* Re diffusion in bulk Mo: r²SCAN (remark: this method missed its lab check) migration barrier of the pair of substitutional Re and a vacancy on Mo sites 1.68 eV